Relaxed structures from a DFT study of these cases:
- a 2-atom Zn cluster on bare MgO(100)
- a single Zn adatom on bare MgO(100)
- a 3-atom Zn cluster on bare MgO(100)
- a 4-atom Zn cluster on bare MgO(100)
- a 5-atom Zn cluster on bare MgO(100)
- a 6-atom Zn cluster on bare MgO(100)

They can include metastable forms and reference structures, such as a clean host or a free molecule. Learned potentials proposed many of the starting structures, and made any amorphous part.

A slab (Mg48O48Zn), relaxed in r2SCAN+rVV10 with the first 32 atoms held:
97
Lattice="11.8655 0 0 0 11.8655 0 0 0 22.7" pbc="T T F"
O 1.465 1.476 2
O 4.431 1.476 2
O 7.398 1.476 2
O 10.364 1.476 2
Mg 2.948 2.96 2.04
Mg 5.915 2.96 2.04
Mg 8.881 2.96 2.04
Mg 11.847 2.96 2.04
O 1.465 4.443 2
O 4.431 4.443 2
O 7.398 4.443 2
O 10.364 4.443 2
Mg 2.948 5.926 2.04
Mg 5.915 5.926 2.04
Mg 8.881 5.926 2.04
Mg 11.847 5.926 2.04
O 1.465 7.409 2
O 4.431 7.409 2
O 7.398 7.409 2
O 10.364 7.409 2
Mg 2.948 8.892 2.04
Mg 5.915 8.892 2.04
Mg 8.881 8.892 2.04
Mg 11.847 8.892 2.04
O 1.465 10.376 2
O 4.431 10.376 2
O 7.398 10.376 2
O 10.364 10.376 2
Mg 2.948 11.859 2.04
Mg 5.915 11.859 2.04
Mg 8.881 11.859 2.04
Mg 11.847 11.859 2.04
Mg 1.463 1.478 4.119
Mg 4.431 1.478 4.121
Mg 7.4 1.478 4.12
Mg 10.364 1.477 4.121
O 2.948 2.959 4.121
O 5.915 2.959 4.12
O 8.881 2.96 4.12
O 11.847 2.96 4.12
Mg 1.464 4.443 4.121
Mg 4.431 4.443 4.121
Mg 7.398 4.443 4.121
Mg 10.364 4.443 4.12
O 2.948 5.926 4.121
O 5.915 5.926 4.121
O 8.881 5.926 4.12
O 11.847 5.926 4.12
Mg 1.463 7.407 4.12
Mg 4.431 7.408 4.121
Mg 7.4 7.407 4.12
Mg 10.364 7.409 4.121
O 2.951 8.895 4.125
O 5.912 8.895 4.125
O 8.88 8.892 4.121
O 11.848 8.892 4.121
Mg 1.464 10.376 4.121
Mg 4.431 10.376 4.116
Mg 7.399 10.376 4.121
Mg 10.364 10.376 4.121
O 2.951 11.856 4.125
O 5.912 11.856 4.125
O 8.88 11.859 4.121
O 11.848 11.859 4.121
Mg 2.929 0.012 6.205
Mg 5.933 0.012 6.205
O 1.461 1.48 6.238
O 4.431 1.474 6.237
O 7.401 1.48 6.238
O 10.364 1.477 6.24
Mg 2.948 2.963 6.204
Mg 5.915 2.963 6.204
Mg 8.882 2.961 6.203
Mg 11.846 2.961 6.203
O 1.465 4.443 6.24
O 4.431 4.443 6.24
O 7.398 4.443 6.24
O 10.364 4.443 6.24
Mg 2.948 5.923 6.204
Mg 5.915 5.923 6.204
Mg 8.882 5.925 6.203
Mg 11.846 5.925 6.203
O 1.462 7.406 6.238
O 4.431 7.411 6.237
O 7.401 7.406 6.238
O 10.364 7.409 6.24
Mg 2.93 8.874 6.205
Mg 5.933 8.873 6.204
Mg 8.884 8.892 6.204
Mg 11.844 8.892 6.204
O 1.467 10.376 6.237
O 7.396 10.375 6.237
O 10.364 10.376 6.24
Mg 8.884 11.859 6.204
Mg 11.844 11.859 6.204
O 4.431 10.375 6.281
Zn 4.437 10.368 8.681

A slab (Mg48O48Zn), relaxed in r2SCAN+rVV10 with the first 32 atoms held:
97
Lattice="11.8655 0 0 0 11.8655 0 0 0 22.7" pbc="T T F"
O 1.465 1.476 2
O 4.431 1.476 2
O 7.398 1.476 2
O 10.364 1.476 2
Mg 2.948 2.96 2.04
Mg 5.915 2.96 2.04
Mg 8.881 2.96 2.04
Mg 11.847 2.96 2.04
O 1.465 4.443 2
O 4.431 4.443 2
O 7.398 4.443 2
O 10.364 4.443 2
Mg 2.948 5.926 2.04
Mg 5.915 5.926 2.04
Mg 8.881 5.926 2.04
Mg 11.847 5.926 2.04
O 1.465 7.409 2
O 4.431 7.409 2
O 7.398 7.409 2
O 10.364 7.409 2
Mg 2.948 8.892 2.04
Mg 5.915 8.892 2.04
Mg 8.881 8.892 2.04
Mg 11.847 8.892 2.04
O 1.465 10.376 2
O 4.431 10.376 2
O 7.398 10.376 2
O 10.364 10.376 2
Mg 2.948 11.859 2.04
Mg 5.915 11.859 2.04
Mg 8.881 11.859 2.04
Mg 11.847 11.859 2.04
Mg 1.463 1.476 4.12
Mg 4.431 1.476 4.117
Mg 7.399 1.476 4.121
Mg 10.364 1.476 4.121
O 2.951 2.957 4.124
O 5.912 2.957 4.124
O 8.88 2.96 4.12
O 11.848 2.96 4.12
Mg 1.463 4.445 4.12
Mg 4.431 4.444 4.121
Mg 7.4 4.445 4.12
Mg 10.364 4.443 4.121
O 2.948 5.926 4.12
O 5.915 5.926 4.12
O 8.881 5.926 4.12
O 11.847 5.926 4.119
Mg 1.464 7.409 4.121
Mg 4.431 7.409 4.121
Mg 7.398 7.409 4.121
Mg 10.364 7.409 4.121
O 2.948 8.893 4.12
O 5.915 8.893 4.12
O 8.882 8.892 4.119
O 11.847 8.892 4.119
Mg 1.463 10.373 4.12
Mg 4.431 10.374 4.12
Mg 7.4 10.373 4.12
Mg 10.364 10.375 4.121
O 2.951 11.862 4.124
O 5.912 11.861 4.125
O 8.88 11.859 4.12
O 11.848 11.859 4.12
O 1.468 1.476 6.237
O 7.395 1.476 6.237
O 10.364 1.476 6.24
Mg 2.932 2.976 6.202
Mg 5.931 2.976 6.202
Mg 8.884 2.961 6.204
Mg 11.845 2.96 6.204
O 1.462 4.446 6.237
O 4.431 4.44 6.237
O 7.401 4.446 6.237
O 10.364 4.443 6.239
Mg 2.947 5.929 6.204
Mg 5.915 5.929 6.204
Mg 8.882 5.927 6.202
Mg 11.846 5.927 6.202
O 1.464 7.409 6.239
O 4.431 7.409 6.24
O 7.398 7.409 6.239
O 10.364 7.409 6.239
Mg 2.947 8.89 6.204
Mg 5.915 8.89 6.204
Mg 8.882 8.891 6.202
Mg 11.846 8.891 6.202
O 1.462 10.372 6.237
O 4.431 10.379 6.237
O 7.401 10.372 6.237
O 10.364 10.375 6.239
Mg 2.932 11.843 6.202
Mg 5.931 11.843 6.203
Mg 8.883 11.858 6.204
Mg 11.845 11.858 6.204
O 4.431 1.476 6.276
Zn 4.431 1.477 8.737

A slab (Mg48O48Zn), relaxed in PBEsol with the first 32 atoms held:
97
Lattice="11.8655 0 0 0 11.8655 0 0 0 22.7" pbc="T T F"
O 1.465 1.476 2
O 4.431 1.476 2
O 7.398 1.476 2
O 10.364 1.476 2
Mg 2.948 2.96 2.04
Mg 5.915 2.96 2.04
Mg 8.881 2.96 2.04
Mg 11.847 2.96 2.04
O 1.465 4.443 2
O 4.431 4.443 2
O 7.398 4.443 2
O 10.364 4.443 2
Mg 2.948 5.926 2.04
Mg 5.915 5.926 2.04
Mg 8.881 5.926 2.04
Mg 11.847 5.926 2.04
O 1.465 7.409 2
O 4.431 7.409 2
O 7.398 7.409 2
O 10.364 7.409 2
Mg 2.948 8.892 2.04
Mg 5.915 8.892 2.04
Mg 8.881 8.892 2.04
Mg 11.847 8.892 2.04
O 1.465 10.376 2
O 4.431 10.376 2
O 7.398 10.376 2
O 10.364 10.376 2
Mg 2.948 11.859 2.04
Mg 5.915 11.859 2.04
Mg 8.881 11.859 2.04
Mg 11.847 11.859 2.04
Mg 1.464 1.478 4.134
Mg 4.431 1.477 4.136
Mg 7.399 1.478 4.134
Mg 10.364 1.477 4.135
O 2.948 2.959 4.134
O 5.915 2.959 4.134
O 8.881 2.96 4.134
O 11.847 2.96 4.133
Mg 1.465 4.443 4.135
Mg 4.431 4.443 4.135
Mg 7.398 4.443 4.135
Mg 10.364 4.443 4.135
O 2.948 5.926 4.134
O 5.915 5.926 4.134
O 8.881 5.926 4.134
O 11.847 5.926 4.134
Mg 1.464 7.408 4.134
Mg 4.431 7.409 4.136
Mg 7.399 7.408 4.134
Mg 10.364 7.409 4.135
O 2.95 8.894 4.138
O 5.913 8.894 4.138
O 8.881 8.892 4.134
O 11.848 8.892 4.134
Mg 1.464 10.376 4.136
Mg 4.431 10.376 4.129
Mg 7.398 10.376 4.136
Mg 10.364 10.376 4.135
O 2.95 11.857 4.138
O 5.913 11.857 4.138
O 8.881 11.859 4.134
O 11.848 11.859 4.134
Mg 2.933 0.009 6.233
Mg 5.93 0.009 6.233
Mg 2.948 2.963 6.229
Mg 5.915 2.963 6.229
Mg 8.882 2.96 6.228
Mg 11.847 2.96 6.228
Mg 2.948 5.923 6.229
Mg 5.915 5.923 6.229
Mg 8.882 5.925 6.228
Mg 11.847 5.925 6.228
Mg 2.933 8.877 6.233
Mg 5.93 8.877 6.233
Mg 8.884 8.892 6.229
Mg 11.844 8.892 6.229
Mg 8.884 11.859 6.229
Mg 11.844 11.859 6.229
O 1.462 1.479 6.269
O 4.431 1.477 6.269
O 7.401 1.479 6.269
O 10.364 1.476 6.27
O 1.465 4.443 6.27
O 4.431 4.443 6.27
O 7.398 4.443 6.27
O 10.364 4.443 6.27
O 1.462 7.406 6.269
O 4.431 7.409 6.269
O 7.401 7.406 6.269
O 10.364 7.409 6.27
O 1.465 10.376 6.269
O 4.431 10.376 6.298
O 7.398 10.376 6.269
O 10.364 10.376 6.27
Zn 4.434 10.374 8.802

A slab (Mg48O48Zn), relaxed in rev-vdW-DF2 with the first 32 atoms held:
97
Lattice="11.8655 0 0 0 11.8655 0 0 0 22.7" pbc="T T F"
O 1.465 1.476 2
O 4.431 1.476 2
O 7.398 1.476 2
O 10.364 1.476 2
Mg 2.948 2.96 2.04
Mg 5.915 2.96 2.04
Mg 8.881 2.96 2.04
Mg 11.847 2.96 2.04
O 1.465 4.443 2
O 4.431 4.443 2
O 7.398 4.443 2
O 10.364 4.443 2
Mg 2.948 5.926 2.04
Mg 5.915 5.926 2.04
Mg 8.881 5.926 2.04
Mg 11.847 5.926 2.04
O 1.465 7.409 2
O 4.431 7.409 2
O 7.398 7.409 2
O 10.364 7.409 2
Mg 2.948 8.892 2.04
Mg 5.915 8.892 2.04
Mg 8.881 8.892 2.04
Mg 11.847 8.892 2.04
O 1.465 10.376 2
O 4.431 10.376 2
O 7.398 10.376 2
O 10.364 10.376 2
Mg 2.948 11.859 2.04
Mg 5.915 11.859 2.04
Mg 8.881 11.859 2.04
Mg 11.847 11.859 2.04
Mg 4.431 10.376 4.146
Mg 1.464 1.477 4.15
Mg 4.431 1.477 4.151
Mg 7.399 1.477 4.151
Mg 10.364 1.476 4.152
O 2.948 2.959 4.151
O 5.915 2.959 4.151
O 8.881 2.96 4.151
O 11.847 2.96 4.151
Mg 1.465 4.443 4.152
Mg 4.431 4.443 4.152
Mg 7.398 4.443 4.152
Mg 10.364 4.443 4.151
O 2.948 5.926 4.151
O 5.915 5.926 4.151
O 8.881 5.926 4.151
O 11.847 5.926 4.151
Mg 1.464 7.408 4.151
Mg 4.431 7.409 4.152
Mg 7.399 7.408 4.151
Mg 10.364 7.409 4.152
O 2.949 8.893 4.152
O 5.914 8.893 4.152
O 8.881 8.892 4.151
O 11.847 8.892 4.151
Mg 1.464 10.376 4.151
Mg 7.398 10.376 4.152
Mg 10.364 10.376 4.152
O 2.949 11.858 4.152
O 5.914 11.858 4.152
O 8.881 11.859 4.151
O 11.847 11.859 4.151
Mg 2.942 -0.001 6.263
Mg 5.921 -0.001 6.263
O 1.464 1.477 6.3
O 4.431 1.476 6.301
O 7.398 1.477 6.3
O 10.364 1.476 6.3
Mg 2.948 2.961 6.265
Mg 5.915 2.961 6.265
Mg 8.881 2.96 6.265
Mg 11.847 2.96 6.265
O 1.465 4.443 6.3
O 4.431 4.443 6.3
O 7.398 4.443 6.3
O 10.364 4.443 6.3
Mg 2.948 5.925 6.265
Mg 5.915 5.925 6.265
Mg 8.881 5.926 6.265
Mg 11.847 5.926 6.265
O 1.464 7.408 6.3
O 4.431 7.409 6.301
O 7.398 7.408 6.3
O 10.364 7.409 6.3
Mg 2.942 8.886 6.263
Mg 5.921 8.886 6.263
Mg 8.882 8.892 6.265
Mg 11.846 8.892 6.265
O 1.465 10.375 6.301
O 4.431 10.375 6.307
O 7.398 10.376 6.301
O 10.364 10.376 6.3
Mg 8.882 11.859 6.265
Mg 11.846 11.859 6.265
Zn 4.432 10.428 9.25

A slab (Mg48O48Zn2), relaxed in r2SCAN+rVV10 with the first 32 atoms held:
98
Lattice="11.8655 0 0 0 11.8655 0 0 0 22.7" pbc="T T F"
O 1.465 1.476 2
O 4.431 1.476 2
O 7.398 1.476 2
O 10.364 1.476 2
Mg 2.948 2.96 2.04
Mg 5.915 2.96 2.04
Mg 8.881 2.96 2.04
Mg 11.847 2.96 2.04
O 1.465 4.443 2
O 4.431 4.443 2
O 7.398 4.443 2
O 10.364 4.443 2
Mg 2.948 5.926 2.04
Mg 5.915 5.926 2.04
Mg 8.881 5.926 2.04
Mg 11.847 5.926 2.04
O 1.465 7.409 2
O 4.431 7.409 2
O 7.398 7.409 2
O 10.364 7.409 2
Mg 2.948 8.892 2.04
Mg 5.915 8.892 2.04
Mg 8.881 8.892 2.04
Mg 11.847 8.892 2.04
O 1.465 10.376 2
O 4.431 10.376 2
O 7.398 10.376 2
O 10.364 10.376 2
Mg 2.948 11.859 2.04
Mg 5.915 11.859 2.04
Mg 8.881 11.859 2.04
Mg 11.847 11.859 2.04
Mg 1.465 1.473 4.115
Mg 4.434 1.473 4.119
Mg 7.398 1.476 4.121
Mg 10.361 1.473 4.119
O 2.944 2.959 4.124
O 5.914 2.96 4.121
O 8.882 2.96 4.121
O 11.851 2.959 4.123
Mg 1.465 4.446 4.115
Mg 4.434 4.446 4.12
Mg 7.398 4.444 4.121
Mg 10.361 4.446 4.12
O 2.947 5.923 4.125
O 5.915 5.926 4.121
O 8.881 5.926 4.121
O 11.849 5.923 4.124
Mg 1.465 7.41 4.123
Mg 4.433 7.411 4.121
Mg 7.398 7.41 4.121
Mg 10.363 7.411 4.121
O 2.949 8.893 4.12
O 5.915 8.892 4.12
O 8.881 8.892 4.12
O 11.846 8.893 4.12
Mg 1.465 10.374 4.122
Mg 4.433 10.374 4.121
Mg 7.398 10.375 4.121
Mg 10.363 10.374 4.121
O 2.946 11.861 4.125
O 5.915 11.859 4.121
O 8.881 11.859 4.121
O 11.849 11.861 4.125
O 4.432 1.475 6.237
O 7.398 1.476 6.24
O 10.364 1.475 6.237
Mg 2.979 2.96 6.191
Mg 5.92 2.959 6.205
Mg 8.875 2.96 6.206
Mg 11.817 2.96 6.191
O 4.432 4.444 6.237
O 7.398 4.443 6.24
O 10.363 4.444 6.237
Mg 2.96 5.944 6.213
Mg 5.917 5.928 6.206
Mg 8.878 5.928 6.206
Mg 11.835 5.944 6.213
O 1.465 7.41 6.234
O 4.434 7.411 6.239
O 7.398 7.409 6.24
O 10.362 7.411 6.24
Mg 2.949 8.892 6.207
Mg 5.916 8.892 6.205
Mg 8.88 8.892 6.205
Mg 11.847 8.893 6.207
O 1.465 10.376 6.236
O 4.434 10.373 6.238
O 7.398 10.376 6.24
O 10.361 10.373 6.239
Mg 2.961 11.841 6.212
Mg 11.835 11.841 6.213
Mg 5.918 11.857 6.205
Mg 8.878 11.857 6.205
O 1.465 1.481 6.259
O 1.465 4.436 6.258
Zn 1.449 1.531 8.782
Zn 1.468 4.423 8.802

A slab (Mg48O48Zn2), relaxed in r2SCAN+rVV10 with the first 32 atoms held:
98
Lattice="11.8655 0 0 0 11.8655 0 0 0 22.7" pbc="T T F"
O 1.465 1.476 2
O 4.431 1.476 2
O 7.398 1.476 2
O 10.364 1.476 2
Mg 2.948 2.96 2.04
Mg 5.915 2.96 2.04
Mg 8.881 2.96 2.04
Mg 11.847 2.96 2.04
O 1.465 4.443 2
O 4.431 4.443 2
O 7.398 4.443 2
O 10.364 4.443 2
Mg 2.948 5.926 2.04
Mg 5.915 5.926 2.04
Mg 8.881 5.926 2.04
Mg 11.847 5.926 2.04
O 1.465 7.409 2
O 4.431 7.409 2
O 7.398 7.409 2
O 10.364 7.409 2
Mg 2.948 8.892 2.04
Mg 5.915 8.892 2.04
Mg 8.881 8.892 2.04
Mg 11.847 8.892 2.04
O 1.465 10.376 2
O 4.431 10.376 2
O 7.398 10.376 2
O 10.364 10.376 2
Mg 2.948 11.859 2.04
Mg 5.915 11.859 2.04
Mg 8.881 11.859 2.04
Mg 11.847 11.859 2.04
Mg 1.466 1.476 4.121
Mg 4.432 1.476 4.121
Mg 7.397 1.476 4.121
Mg 10.364 1.476 4.121
O 2.948 2.96 4.12
O 5.915 2.959 4.12
O 8.881 2.96 4.121
O 11.847 2.961 4.121
Mg 1.469 4.44 4.12
Mg 4.433 4.442 4.121
Mg 7.396 4.442 4.121
Mg 10.361 4.44 4.12
O 2.945 5.928 4.125
O 5.915 5.925 4.12
O 8.884 5.928 4.125
O 11.847 5.93 4.125
Mg 1.468 7.409 4.116
Mg 4.432 7.409 4.122
Mg 7.397 7.409 4.123
Mg 10.361 7.409 4.116
O 2.945 8.891 4.125
O 5.915 8.893 4.12
O 8.884 8.89 4.125
O 11.847 8.888 4.125
Mg 1.468 10.379 4.12
Mg 4.433 10.377 4.121
Mg 7.396 10.377 4.121
Mg 10.361 10.379 4.12
O 2.948 11.859 4.121
O 5.915 11.859 4.12
O 8.881 11.859 4.121
O 11.847 11.858 4.121
Mg 11.847 -0.001 6.206
O 1.465 1.477 6.24
O 4.431 1.476 6.24
O 7.398 1.476 6.24
O 10.364 1.476 6.24
Mg 2.95 2.957 6.206
Mg 5.914 2.958 6.205
Mg 8.879 2.956 6.206
Mg 11.847 2.954 6.206
O 1.466 4.442 6.237
O 4.434 4.44 6.238
O 7.395 4.44 6.238
O 10.362 4.442 6.237
Mg 2.967 5.913 6.215
Mg 5.914 5.926 6.207
Mg 8.861 5.913 6.214
Mg 11.848 5.893 6.192
O 4.432 7.409 6.233
O 7.398 7.409 6.233
Mg 2.967 8.905 6.214
Mg 5.914 8.892 6.207
Mg 8.862 8.906 6.215
Mg 11.848 8.925 6.192
O 1.466 10.377 6.236
O 4.434 10.378 6.239
O 7.395 10.378 6.238
O 10.363 10.376 6.237
Mg 2.95 11.862 6.206
Mg 5.914 11.86 6.205
Mg 8.879 11.862 6.206
O 1.459 7.409 6.259
O 10.37 7.409 6.263
Zn 10.413 7.415 8.742
Zn 1.417 7.393 8.751

A slab (Mg48O48Zn2), relaxed in PBEsol with the first 32 atoms held:
98
Lattice="11.8655 0 0 0 11.8655 0 0 0 22.7" pbc="T T F"
O 1.465 1.476 2
O 4.431 1.476 2
O 7.398 1.476 2
O 10.364 1.476 2
Mg 2.948 2.96 2.04
Mg 5.915 2.96 2.04
Mg 8.881 2.96 2.04
Mg 11.847 2.96 2.04
O 1.465 4.443 2
O 4.431 4.443 2
O 7.398 4.443 2
O 10.364 4.443 2
Mg 2.948 5.926 2.04
Mg 5.915 5.926 2.04
Mg 8.881 5.926 2.04
Mg 11.847 5.926 2.04
O 1.465 7.409 2
O 4.431 7.409 2
O 7.398 7.409 2
O 10.364 7.409 2
Mg 2.948 8.892 2.04
Mg 5.915 8.892 2.04
Mg 8.881 8.892 2.04
Mg 11.847 8.892 2.04
O 1.465 10.376 2
O 4.431 10.376 2
O 7.398 10.376 2
O 10.364 10.376 2
Mg 2.948 11.859 2.04
Mg 5.915 11.859 2.04
Mg 8.881 11.859 2.04
Mg 11.847 11.859 2.04
Mg 1.465 1.476 4.135
Mg 4.432 1.476 4.134
Mg 7.397 1.476 4.135
Mg 10.364 1.476 4.135
O 2.948 2.959 4.133
O 5.915 2.959 4.132
O 8.881 2.959 4.133
O 11.847 2.961 4.134
Mg 1.468 4.441 4.135
Mg 4.432 4.442 4.135
Mg 7.397 4.442 4.135
Mg 10.361 4.441 4.135
O 2.946 5.927 4.137
O 5.915 5.925 4.133
O 8.883 5.927 4.137
O 11.847 5.928 4.138
Mg 1.468 7.409 4.129
Mg 4.432 7.409 4.137
Mg 7.397 7.409 4.137
Mg 10.361 7.409 4.129
O 2.946 8.892 4.137
O 5.915 8.893 4.133
O 8.883 8.892 4.137
O 11.847 8.89 4.138
Mg 1.468 10.377 4.135
Mg 4.433 10.376 4.135
Mg 7.397 10.376 4.135
Mg 10.361 10.377 4.135
O 2.948 11.859 4.133
O 5.915 11.859 4.132
O 8.881 11.859 4.133
O 11.847 11.858 4.134
Mg 2.95 2.957 6.229
Mg 5.915 2.958 6.228
Mg 8.879 2.957 6.229
Mg 11.847 2.954 6.23
Mg 2.964 5.915 6.242
Mg 5.914 5.926 6.231
Mg 8.864 5.915 6.241
Mg 11.848 5.898 6.225
Mg 2.964 8.903 6.241
Mg 5.915 8.893 6.231
Mg 8.864 8.903 6.242
Mg 11.848 8.921 6.225
Mg 2.95 11.861 6.229
Mg 5.915 11.86 6.228
Mg 8.879 11.862 6.229
Mg 11.847 11.864 6.23
O 1.465 1.476 6.269
O 4.431 1.476 6.269
O 7.398 1.476 6.269
O 10.364 1.476 6.269
O 1.467 4.441 6.268
O 4.434 4.44 6.267
O 7.395 4.44 6.267
O 10.362 4.441 6.268
O 1.462 7.41 6.279
O 4.433 7.409 6.264
O 7.396 7.409 6.264
O 10.367 7.409 6.279
O 1.467 10.378 6.268
O 4.434 10.379 6.267
O 7.395 10.379 6.267
O 10.362 10.378 6.268
Zn 1.41 7.392 8.828
Zn 10.415 7.418 8.82

A slab (Mg48O48Zn2), relaxed in rev-vdW-DF2 with the first 32 atoms held:
98
Lattice="11.8655 0 0 0 11.8655 0 0 0 22.7" pbc="T T F"
O 1.465 1.476 2
O 4.431 1.476 2
O 7.398 1.476 2
O 10.364 1.476 2
Mg 2.948 2.96 2.04
Mg 5.915 2.96 2.04
Mg 8.881 2.96 2.04
Mg 11.847 2.96 2.04
O 1.465 4.443 2
O 4.431 4.443 2
O 7.398 4.443 2
O 10.364 4.443 2
Mg 2.948 5.926 2.04
Mg 5.915 5.926 2.04
Mg 8.881 5.926 2.04
Mg 11.847 5.926 2.04
O 1.465 7.409 2
O 4.431 7.409 2
O 7.398 7.409 2
O 10.364 7.409 2
Mg 2.948 8.892 2.04
Mg 5.915 8.892 2.04
Mg 8.881 8.892 2.04
Mg 11.847 8.892 2.04
O 1.465 10.376 2
O 4.431 10.376 2
O 7.398 10.376 2
O 10.364 10.376 2
Mg 2.948 11.859 2.04
Mg 5.915 11.859 2.04
Mg 8.881 11.859 2.04
Mg 11.847 11.859 2.04
O 5.915 2.959 4.15
O 5.915 5.925 4.15
Mg 1.467 7.409 4.146
Mg 10.362 7.409 4.147
O 5.915 8.893 4.15
O 5.915 11.859 4.15
Mg 1.465 1.476 4.151
Mg 4.431 1.476 4.151
Mg 7.398 1.476 4.151
Mg 10.364 1.476 4.152
O 2.948 2.96 4.151
O 8.881 2.96 4.151
O 11.847 2.961 4.151
Mg 1.467 4.441 4.151
Mg 4.432 4.442 4.151
Mg 7.397 4.442 4.151
Mg 10.362 4.441 4.151
O 2.946 5.927 4.153
O 8.883 5.927 4.153
O 11.847 5.928 4.154
Mg 4.432 7.409 4.152
Mg 7.397 7.409 4.152
O 2.946 8.892 4.153
O 8.883 8.892 4.153
O 11.847 8.89 4.154
Mg 1.467 10.377 4.15
Mg 4.432 10.376 4.15
Mg 7.397 10.376 4.151
Mg 10.362 10.377 4.151
O 2.948 11.859 4.151
O 8.881 11.859 4.151
O 11.847 11.858 4.152
O 1.465 1.476 6.299
O 4.431 1.476 6.299
O 7.398 1.476 6.299
O 10.364 1.476 6.299
Mg 2.949 2.958 6.266
Mg 5.915 2.959 6.265
Mg 8.88 2.958 6.266
Mg 11.847 2.957 6.267
O 1.466 4.443 6.299
O 4.433 4.441 6.297
O 7.397 4.441 6.297
O 10.363 4.443 6.3
Mg 2.959 5.919 6.27
Mg 5.914 5.927 6.266
Mg 8.87 5.919 6.27
Mg 11.848 5.909 6.259
O 1.463 7.409 6.309
O 4.431 7.409 6.294
O 7.398 7.409 6.294
O 10.366 7.409 6.31
Mg 2.959 8.899 6.269
Mg 5.914 8.892 6.266
Mg 8.87 8.9 6.27
Mg 11.848 8.909 6.259
O 1.466 10.375 6.299
O 4.433 10.377 6.297
O 7.397 10.377 6.297
O 10.363 10.375 6.299
Mg 2.949 11.86 6.266
Mg 5.915 11.859 6.265
Mg 8.88 11.86 6.266
Mg 11.847 11.862 6.267
Zn 1.532 7.392 9.062
Zn 10.3 7.422 9.063

A slab (Mg48O48Zn3), relaxed in r2SCAN+rVV10 with the first 32 atoms held:
99
Lattice="11.8655 0 0 0 11.8655 0 0 0 22.7" pbc="T T F"
O 1.465 1.476 2
O 4.431 1.476 2
O 7.398 1.476 2
O 10.364 1.476 2
Mg 2.948 2.96 2.04
Mg 5.915 2.96 2.04
Mg 8.881 2.96 2.04
Mg 11.847 2.96 2.04
O 1.465 4.443 2
O 4.431 4.443 2
O 7.398 4.443 2
O 10.364 4.443 2
Mg 2.948 5.926 2.04
Mg 5.915 5.926 2.04
Mg 8.881 5.926 2.04
Mg 11.847 5.926 2.04
O 1.465 7.409 2
O 4.431 7.409 2
O 7.398 7.409 2
O 10.364 7.409 2
Mg 2.948 8.892 2.04
Mg 5.915 8.892 2.04
Mg 8.881 8.892 2.04
Mg 11.847 8.892 2.04
O 1.465 10.376 2
O 4.431 10.376 2
O 7.398 10.376 2
O 10.364 10.376 2
Mg 2.948 11.859 2.04
Mg 5.915 11.859 2.04
Mg 8.881 11.859 2.04
Mg 11.847 11.859 2.04
Mg 1.461 1.474 4.12
Mg 4.431 1.471 4.117
Mg 7.402 1.474 4.12
Mg 10.364 1.476 4.123
O 2.95 2.963 4.123
O 5.913 2.963 4.122
O 8.878 2.96 4.124
O 11.85 2.961 4.124
Mg 1.461 4.443 4.116
Mg 4.431 4.443 4.112
Mg 7.402 4.443 4.117
Mg 10.364 4.443 4.124
O 2.95 5.923 4.123
O 5.913 5.923 4.123
O 8.878 5.925 4.124
O 11.85 5.925 4.124
Mg 1.461 7.411 4.12
Mg 4.431 7.414 4.117
Mg 7.402 7.411 4.121
Mg 10.364 7.41 4.123
O 2.948 8.891 4.12
O 5.915 8.891 4.12
O 8.881 8.893 4.119
O 11.848 8.893 4.119
Mg 1.464 10.376 4.121
Mg 4.431 10.376 4.121
Mg 7.399 10.376 4.121
Mg 10.364 10.376 4.122
O 2.948 11.86 4.12
O 5.915 11.86 4.12
O 8.881 11.858 4.119
O 11.848 11.858 4.119
O 1.464 1.476 6.235
O 4.431 1.476 6.235
O 7.398 1.476 6.235
O 10.364 1.471 6.235
Mg 2.944 2.935 6.194
Mg 5.919 2.935 6.194
Mg 8.893 2.952 6.219
Mg 11.835 2.952 6.219
O 1.475 4.443 6.245
O 4.431 4.442 6.248
O 7.387 4.443 6.245
O 10.364 4.443 6.223
Mg 8.893 5.933 6.219
Mg 11.835 5.934 6.218
Mg 2.944 5.95 6.194
Mg 5.919 5.95 6.195
O 1.464 7.41 6.235
O 4.431 7.409 6.235
O 7.399 7.41 6.236
O 10.364 7.415 6.235
Mg 2.946 8.897 6.205
Mg 5.917 8.897 6.205
Mg 8.883 8.895 6.206
Mg 11.846 8.895 6.206
O 1.465 10.376 6.238
O 4.431 10.376 6.238
O 7.398 10.376 6.238
O 10.364 10.376 6.238
Mg 2.946 11.854 6.205
Mg 5.916 11.854 6.205
Mg 8.882 11.857 6.206
Mg 11.845 11.857 6.206
Zn 4.431 4.465 8.73
Zn 1.628 4.435 8.815
Zn 7.234 4.43 8.816
